crystal; symmetry; case; theory; result
Sn₂Ni₂Cu₃Ag(112̄0) slab; R3̄m; 6.4 Å film; r2SCAN; surface formation energy 1.11 J/m2
La2Pd6Al; P-3m1; -; MS-B86bl; theoretical energy gap 0.00 eV
Al₂Se₂S₃; C2/m; -; rev-vdW-DF2; cell volume per atom 22.5 Å³ per atom
In₂PtBa(001) slab; Cmcm; 12.0 Å film; PET-OMat-S (machine-learned potential); surface formation energy 0.60 J/m2